First-principles data

| Compound | Method | Result |
|---|---|---|
| Σ5(310) rhodium grain boundary with boron occupying interstitial position 1 | LDA (VASP, on a learned potential's structure, mesh ang: 32) | segregation energy per point defect -1.41 eV; grain boundary excess energy 0.73 J/m^2 |
| oxygen on a monolayer of Ru on Re(0001), after 30 L of O2 at 200 K | kinetic Monte Carlo on BEEF-vdW (VASP) | oxygen coverage θO 0.73 ML |
| O on Ni(111) under +3% strain | the mean of r2SCAN and BEEF-vdW | energy of adsorption of oxygen at 1/4 ML surface coverage -2.52 eV; differential adsorption energy of oxygen on going from 1/4 to 1/2 monolayer -1.68 eV; energy of adsorption of additional oxygen from 1/2 up to 1 monolayer coverage -0.24 eV; Δφ(θ = 1/4 ML) 0.87 eV; perpendicular O–substrate stretch at θ = 1/4 ML 468 cm⁻¹; ΔE for exchanging the top two layers in the presence of oxygen 0.00 eV per atom |
| B-for-Si substitution in layer 3 of a-Ti0.62(Si,Ge)0.38/Si0.5Ge0.5 interface sample 1 (site 1, NN: 2 Ge + 2 Si) | r2SCAN meta-GGA | excess volume introduced by the dopant -12.0 Å³; residual ΔE after dopant removal 0.00085 eV; absolute value of the volume change that persists after the dopant is removed 0.30 Å³ |
| atomic oxygen on the Rh monolayer supported on Os(0001) at a strain of +1.6% | BEEF-vdW (Quantum ESPRESSO, free layers: 2, k points: 12, layers: 4) | energy of adsorption of oxygen at 1/4 ML surface coverage -1.74 eV; Δφ(θ = 1/4 ML) 0.96 eV |
| S for Ge in plane 3 (site 3, with 3 Ge and 1 Si as neighbours) at a contact of amorphous Ti0.62(Si,Ge)0.38 on Si0.5Ge0.5, sample 4 | r2SCAN meta-GGA | excess volume introduced by the dopant -1.44 Å³; residual ΔE after dopant removal 0.00027 eV; absolute value of the volume change that persists after the dopant is removed 0.060 Å³ |
| Si⁰–Si²⁺–O hop of oxygen in model A of the interface between (001) silicon and SiO2 (entry path 20, Si–Si bond length 2.36 Å, Si–O–Si bond angle 139°) | HSE06 (VASP, on relaxed structures) | form. energy w.r.t. the atom in c-Si -0.96 eV |
| silicon contacted by amorphous Ti0.50Si0.50 (sample 7) with Sb in place of Si at site 3 of plane 4 (4 neighboring Si atoms) | r2SCAN (VASP, relaxed, k points: 4, spin orbit: False) | E_seg relative to the bulk -0.38 eV; n-SBH change -0.550 eV; excess volume introduced by the dopant 7.08 Å³ |